First-principles data

Compound & System & Functional & Remark & Reaction energy (electronic) [eV] & Reaction free energy at 200 °C with each gas at 1 bar [eV] & Reaction free energy at 300 °C with each gas at 1 bar [eV] & Reaction free energy at 400 °C with each gas at 1 bar [eV] \\
\hline
the reaction Cu(acac)2(g) + 1/2 (CH3)2NNH2(g) → Cu(s) + 4/3 Hacac(g) + 2/3 CH3CCH(g) + 2/3 CH2CO(g) + 1/2 CH2NH(g) + 1/2 HCN(g) + 2/3 H2O(g) & Hacac: acetylacetone (enol), acac: acetylacetonate & optB88-vdW//rev-vdW-DF2 & this method missed its lab check, putting depositions too far uphill & 2.18 & -0.35 & -0.82 & -1.29 \\
the reaction Ru(acac)2(CO)2(g) + 25/3 O3(g) → Ru(s) + 12 CO2(g) + 7 H2O(g) & acac: acetylacetonate & rev-vdW-DF2 & this method missed its lab check, putting depositions too far uphill & -62.18 & -68.28 & -69.59 & -70.88 \\